{"compound": "CrOCl", "system": "sheet", "method": "optB86b-vdW", "net magnetization [μB/atom]": 1.00}